r2SCAN+rVV10 gives Se2S [P21] a CBM effective mass of 0.63 m_0.
DFT (r2SCAN) predicts that ScCu₃ [Pmmn] has a reflectivity (450 nm) of 48 %, a reflectivity (550 nm) of 49 %, a reflectivity (633 nm) of 54 % and a reflectivity (650 nm) of 55 %.